Simulation summary

* baddeleyite-type hafnium(IV) oxide, substitutional niobium on the hafnium site adjacent to substitutional calcium on the hafnium site, charge -2, spin 1/2, about C1 symmetry, nucleus: Ca with 7 O at 2.21 to 2.41 Å, part of the defect, 3.26 Å from the atom with the most spin: r²SCAN on HSE06 geometries ⁴³Ca nuclear quadrupole coupling constant -1.54 MHz, ∫(ρ↑ − ρ↓) dV over the atom's Voronoi cell 0.000 electrons
* oxygen interstitial near the heterointerface of an amorphous HfO₂ film on amorphous Al₂O₃, layer: amorphous HfO₂, distance from interface 1: 1.8 Å, bonded atoms: 2 Al + 1 O (charge +2), 4 Al (charge -2): HSE (remark: one site in one model; its depth differs with its charge) M_tot (spin) for charge state -2 0.00 μ_B, nearest-neighbor distance of the O atom, to Al, charge state -2 1.790 angstrom, q_IAO(O), charge state -2 -0.90 e
* ZnO (zinc monoxide), substitutional nitrogen on the oxygen site adjacent to substitutional silver on the zinc site, ground-state configuration in each charge state: DD-r²SCAN (remark: not checked against measurements) V_rel (q = 0) 8.0 Å3, biaxial strain coefficient of the formation energy, (001) plane, tensile strain positive, charge state q = 0 -100 meV/%, strain derivative of the defect formation energy for uniaxial stress along [100] (tensile strain positive), charge state 0, minimum over defect orientations -46 meV/%, highest slope of formation energy vs. tensile strain among defect orientations, uniaxial stress along [100], charge 0 -18 meV/%
* the aqueous cleavage of the Si-O bond of Si(OSiH3)(OH)2-OH (a cluster model of SiO2) by HO2⁻ (keeping its O-O bond), 3 further explicit waters, etchant at 1 mol/L, associative path: ωB97M-V/SMD//B3LYP-D4 (remark: this method missed its lab check) ΔE‡_elec(gas) contribution to ΔG‡ (25 °C) 58.5 kJ mol⁻¹, ΔΔG‡_solv (continuum model, 25 °C) 3.4 kJ mol⁻¹, vibrational zero-point term in the activation Gibbs energy at T = 25 °C 0.4 kJ mol⁻¹, thermal contribution to the activation enthalpy (excluding zero-point energy) at 25 °C -5.8 kJ mol⁻¹, −TΔS contribution to ΔG‡ at 25 °C 14.5 kJ mol⁻¹
* monoclinic zirconium(IV) oxide [P2₁/c], substitutional technetium on the zirconium site, spin-polarized, total moment 3 μB at charge state 0 and 2 μB at charge state -1: r²SCAN (remark: the host also self-traps holes; such energies were too low in their lab check) Eem^vert (h⁺ capture, initial q = -1) 2.60 eV, vertical optical transition energy for hole ionization at q = 0 4.02 eV
* cubic boron nitride, substitutional carbon on the boron site adjacent to substitutional carbon on the boron site, q = 0: r²SCAN q_Bader(N) for one atom 1.3 Å from the defect center -1.46 e, 4-atom average of the N net atomic charge (Bader) at 1.9 Å from the defect center -1.80 e, 2-atom average of the B net atomic charge (Bader) at 2.1 Å from the defect center 2.20 e, q_Bader(N) for one atom 2.4 Å from the defect center -2.19 e, 4-atom average of the B net atomic charge (Bader) at 2.9 Å from the defect center 2.20 e, 2-atom average of the N net atomic charge (Bader) at 3.0 Å from the defect center -2.17 e
* 3C-SiC [F-43m], B on C's site next to a vacancy of C, 3C polytype, charge 0, spin 1/2, about Cs symmetry, nucleus: B with 4 Si at 1.92 to 1.97 Å, part of the defect, 4.62 Å from the atom with the most spin: HSE (remark: in a test radical the isotropic part was over 25% off the all-electron value) smallest-magnitude principal value of the ¹¹B hyperfine tensor -0.68 MHz, intermediate-magnitude principal value of A(¹¹B) -2.82 MHz, principal ¹¹B hyperfine coupling constant with the largest absolute value -2.88 MHz, core-polarization contribution to the ¹¹B isotropic hyperfine coupling constant -0.36 MHz
* reaction NiCp(NO)* + H* → Ni(NO)* + CpH* on Ni/Si-terminated NiSi(111) precovered with 2.6 H per nm², cell cross-section 1.16 nm^2: optB88-vdW//rev-vdW-DF2 (remark: the same calculation in rev-vdW-DF2 missed its lab check on clean surfaces' barriers; the layer rearranges into a higher form than its reference, and a lower one may exist; a lower path, on which other bonds change too, may exist; only an estimate, as no saddle converged; further bonds break past the saddle) Ea relative to separately adsorbed reactants 2.04 eV
* free-standing Hf₀.₅Zr₀.₅O₂ slab (parent phase: polar orthorhombic Pca21, orientation: (100), cation layers: 6), c-axis polar, Hf and Zr planes alternating, 1×2 supercell, no adsorbates, 1 Ca replacing Hf plus 1 O vacancy per 51 Å² cell, dopants in the mid-film layers: PBEsol on r²SCAN+rVV10 geometries (remark: not checked against measurements; the doped film is only metastable; includes a rearrangement of a face; its sign can depend on which middle layer the dopants took) doping-induced shift in the vacuum-level offset (high-E_vac side minus low-E_vac side, as assigned before doping) -0.20 eV
* gaseous HfCl2Br, name: bromodichlorohafnium: G0W0@ωB97X-D3(BJ)//ωB97X-D3(BJ) (remark: not checked against measurements) EB of occupied level 1 (numbered from the HOMO, degenerate levels grouped) 8.0 eV, EB of occupied level 2 (numbered from the HOMO, degenerate levels grouped) 11.5 eV, EB of occupied level 3 (numbered from the HOMO, degenerate levels grouped) 12.3 eV, EB of occupied level 4 (numbered from the HOMO, degenerate levels grouped) 12.4 eV, EB of occupied level 5 (numbered from the HOMO, degenerate levels grouped) 12.6 eV, EB of occupied level 6 (numbered from the HOMO, degenerate levels grouped) 12.9 eV
* cubic YAl₂ [Fd-3m], aluminum monovacancy adjacent to oxygen at an interstitial site: GGA-PBEsol (remark: not checked against measurements) E_f − E_f,min for O sites, Al-rich limit bounded by zero native defect formation energy 2.00 eV, E_f − E_f,min for O sites, Y-rich limit bounded by zero native defect formation energy 0.80 eV, E_f − E_f,min for O sites at mid-range chemical potentials 1.40 eV
* hafnon (hafnium(IV) silicate), oxygen monovacancy adjacent to substitutional lanthanum on the hafnium site, charge 0, spin 1/2, about Cs symmetry, nucleus: Si with 3 O at 1.61 to 1.62 Å, with the most spin: HSE (remark: this charge is never the stable one; the isotropic part lacks core polarization) ²⁹Si a_iso -543 MHz, silicon-29 dipolar hyperfine coupling constant (A∥ − A_iso)/2 -43.8 MHz
* amorphous ternary oxide containing indium and zinc in a mole ratio of 5 to 1, In atom (bonded to 5 O and 1 H; to 6 O without the defect; 2.14 Å from the defect) at an O vacancy holding one H (charge +1; as H on metal; the missing O was bonded to 3 In; nearest metals In at 1.9 Å, In at 2.0 Å, In at 2.1 Å, In at 3.6 Å and In at 3.7 Å): LAK on r²SCAN geometries (remark: such values missed their lab check, which had only other elements; a learned potential made the glass) ¹¹⁵In nuclear quadrupole coupling constant (C_Q) 228 MHz
* reaction Ru(PhEt)(chd)* → Ru(cyclo[C(CH2CH2)CHCHCHCHCH])(chd)* + H* on Ru(10-15) precovered with 1.2 PhEt per nm², 1.69 nm² cell, PhEt: ethylbenzene, chd: 1,3-cyclohexadiene: harmonic transition-state theory on r²SCAN+rVV10//rev-vdW-DF2 (remark: the same calculation in rev-vdW-DF2 missed its lab check on clean surfaces' barriers; may be too fast, as any rise to the separated fragments isn't counted) common logarithm of the reaction probability per surface collision from the gas phase at 300 °C, layer blocking not included 0.0
* MgO (magnesium monoxide), substitutional gold on the magnesium site, charge 0, spin 1/2, about D4h symmetry, nucleus: Au with 6 O at 2.19 to 2.37 Å, part of the defect and with the most spin: DD-PBE0 on HSE06 geometries ∫(ρ↑ − ρ↓) dV over the atom's Voronoi cell 0.564 electrons
* amorphous In-Ga-Zn oxide (In:Ga:Zn = 3:1:2), O atom (neighbours Ga at 1.90 Å (which has 4 O), Zn at 2.06 Å (4 O), In at 2.10 Å (6 O), In at 2.45 Å (6 O); 3.74 Å from the defect) at interstitial H (charge -1; as H on metal; nearest metals Zn at 1.7 Å, In at 1.8 Å, In at 2.8 Å, In at 2.8 Å and Ga at 3.4 Å): HSE06 on r²SCAN geometries (remark: such values missed their lab check; a learned potential made the glass; usually not the lowest form at this charge) C_Q(¹⁷O) 3.34 MHz, quadrupolar asymmetry parameter ηQ 0.42
* clean As-terminated Si(001)-(2×1), reaction S (adatom) + As (top layer) → S (top layer) + As (adatom) (incorporation of an adatom), periodic surface cell, 2.36 nm²: r²SCAN+rVV10 (remark: includes a rearrangement of the surface) bond length averaged over the top-layer S atom's bonds to the host lattice 2.22 angstrom
* Si₃H₈(ads) → SiH₃SiH₂(ads) + SiH₃(ads) on NbSi₂(10-12) (Si termination, Br precoverage 6.5 nm⁻²), cell cross-section 1.53 nm^2: r²SCAN+rVV10//rev-vdW-DF2 (remark: the same calculation in rev-vdW-DF2 missed its lab check on clean surfaces' barriers; the surface itself rearranges; the layer rearranges into a higher form than its reference, and a lower one may exist; only an estimate, as no saddle converged; it binds differently on the clean surface; the clean surface's value is doubtful) ETS(covered) − ETS(clean), both relative to the gas phase 3.54 eV
* orthorhombic InPd₂ [Pnma], single-crystalline, (011) top surface, in-plane current with I ⟂ [100], specularity parameter p = 0 at all surfaces: r²SCAN + a Boltzmann size-effect model (remark: not checked against measurements; its bulk resistivity comes from a calculation that missed its lab check) film resistivity ρ at t = 5 nm, T = 295 K 21.4 μΩ cm, film resistivity ρ at t = 10 nm, T = 295 K 14.8 μΩ cm, film resistivity ρ at t = 20 nm, T = 295 K 11.2 μΩ cm
* Rh(MeCp)(chd) adsorbed on Rh(211) precovered with 7.9 O per nm², 1.78 nm² cell, chd: 1,3-cyclohexadiene: optB88-vdW//rev-vdW-DF2 (remark: the same calculation in rev-vdW-DF2 missed its lab check on clean surfaces; the layer rearranges into a higher form than its reference, and a lower one may exist; an adsorbate's ring lies on the surface, and has nearly left its metal; it binds differently on the clean surface) shift in adsorption energy vs. the clean surface (positive if weaker) 1.85 eV
* t-phase (P42/nmc) Hf₀.₅Zr₀.₅O₂ with La and Gd dopants on 3.12% and 3.12% of the cation sites and compensating vacancies on 1.56% of the O sublattice, σ = 0, single SQS configuration, Hf₁₅Zr₁₅LaGdO₆₃: HSE06 on r²SCAN+rVV10 geometries (remark: not checked against measurements; the tetragonal cell is distorted, and is tetragonal only on average; 4f levels left out) highest occupied level relative to that of the polar Pca2_1 phase, aligned at the anions -0.04 eV, CBO with respect to the polar Pca21 phase, aligned at the anions 0.62 eV
* amorphous ternary oxide containing indium and gallium in a mole ratio of 3 to 1, O atom (bonded to 4 In; 2.91 Å from the defect) at an O vacancy holding one H (charge +1; as H on metal; the missing O was bonded to 3 In and 1 Ga; nearest metals In at 2.0 Å, In at 2.4 Å, Ga at 2.5 Å, In at 2.6 Å and In at 2.8 Å): r²SCAN (remark: not checked against measurements; a learned potential made the glass; includes a lasting rearrangement of the glass; without the cell's charged background, about 0.2 eV higher per unit of positive charge; with the core hole its sign may differ) initial-state contribution to the O 1s binding energy shift from the average over O atoms in the defect-free film 0.09 eV, O 1s BE shift (initial state only, same atom, defective minus pristine) 0.03 eV
* α-cristobalite SiO2(101) with 4.9 single silanols per nm², etch step (*NH)2(*O)SiF + CH3F(g) → (*NH)2SiF2 + *OCH3 (CH3F breaking the Si-O back bond; NH in place of two of the site's O neighbours), 1.63 nm² cell: r²SCAN+rVV10 (remark: charges from the smooth valence density) total Bader charge of the atoms that came from the gas (after the step, with any gaseous product gone) -0.28 e
* cubic Cu (copper) [Fm-3m], single vacancy adjacent to nitrogen at an interstitial site: r²SCAN ΔV_rel, 216-site supercell 3.8 Å3, nearest defect atom–Cu distance 1.89 angstrom, offset of the N atom from the centre of the vacant lattice site 1.64 angstrom, Bader charge of the N defect atom -1.16 e
* Si-N bond scission by aqueous H₃PO₄ in Si(NH₂)₂(OH)-NHSiH₃ (a model cluster for Si3N4), plus 3 explicit H2O, etchant conc. 1 M, proceeding associatively: DLPNO-CCSD(T)/CBS//B3LYP-D4 plus ωB97M-V/SMD solvation (remark: this method missed its lab check) relative free energy ΔG of the adduct INT3 at 25 °C with the separated reactants as reference -31.6 kJ mol⁻¹, ΔG_TS4 relative to the sum of the isolated reactants (transfer of 3 H, T = 25 °C) 11.4 kJ mol⁻¹, G(INT4, adduct) − G(separated reactants) at 25 °C -44.2 kJ mol⁻¹, G(TS5, Si–N cleavage) − G(separated reactants) at 25 °C -13.0 kJ mol⁻¹
* O interstitial in 1:1:2 (In:Ga:Zn) amorphous In-Ga-Zn oxide, averaged across sites: HISS + transition-state theory with r²SCAN prefactors (remark: a learned potential made the glass; not checked against measurements; it may sooner change its charge at most sites; a lower hop is often missed) log10 of the lowest-barrier hop rate per second, charge 0, O-O bond passing to another pair of O, at 100 °C -10.7, log10 of the lowest-barrier hop rate per second, charge 0, O-O bond passing to another pair of O, at 250 °C -3.9, log10 of the lowest-barrier hop rate per second, charge 0, O-O bond passing to another pair of O, at 400 °C -0.1
* am-Ga₂O₃, O atom (bonded to 3 Ga; 3.15 Å from the defect) at an O vacancy with one H 2.6 Å away (charge -1; as H on metal; the missing O was bonded to 4 Ga; the metals nearest to the vacant site are Ga at 1.5 Å, Ga at 1.8 Å, Ga at 2.3 Å, Ga at 2.3 Å and Ga at 3.3 Å): LAK on r²SCAN geometries (remark: such values missed their lab check; a learned potential made the glass; metals trap two of the electrons) C_Q(¹⁷O) 3.94 MHz
* the reaction HCOOH* → COOH* + H* on Mo(110) precovered with 4.5 N(CH3)2 per nm², 1.12 nm² cell: rev-vdW-DF2 (remark: this method missed its lab check on clean surfaces' barriers; the layer rearranges into a higher form than its reference, and a lower one may exist; any barrier to entering the layer is left out) TS energy vs. gas-phase reactant -0.72 eV
* pristine Au(111), ordered monolayer of the carboxylic acid C13H23F3O2 (R-COOH → RCOO* + ½ H2, R = 12,12,12-trifluorododecyl), grafting density 3.92 molecules/nm², 2 per simulation cell: BEEF-vdW on rev-vdW-DF2 geometries (remark: not checked against measurements; without the herringbone reconstruction) ΔE_rxn per molecule (vs uncoated surface + gas, negative if favourable) -0.31 eV, bare-surface work function Φ0 5.39 eV
* the reaction Al(CH3CH(CH2)CH3)2* + ZrI4* → Al(CH3CH(CH2)CH3)2I* + ZrI3* on Al-terminated D023-ZrAl3(110): optB88-vdW//rev-vdW-DF2 (remark: this method puts whole depositions too far uphill) reaction energy for separately adsorbed reactants and products 0.43 eV
* alpha-aluminum(III) oxide, substitutional zirconium on the aluminum site adjacent to substitutional germanium on the aluminum site, charge 0, atom: Ge with 3 O at 1.87 Å, part of the defect: HSE06 ΔSCF on r²SCAN geometries (remark: such values missed their lab check) ΔEB(Ge 2p) relative to Ge_Al (q = +1) -2.25 eV
* the gas-phase protolysis SnClF + HF → SnF2 + HCl: r²SCAN-D4//ωB97X-D3(BJ) enthalpy change of the reaction at 298 K 15.8 kJ mol⁻¹